Simulation summary

crystal  symmetry  functional  result
NiPtAs2  P-3m1  DFT (LDA)  energy of formation -0.32 eV per atom
Hf1 O6 Sc2 Zn1  R3  DFT (r2SCAN)  density 6.124 g/cm³; mean distance to the nearest neighbour 2.035 Å; lattice constant a 5.318 Å; lattice constant c 14.27 Å; mean distance from the Hf site to its 6 nearest neighbours 2.094 Å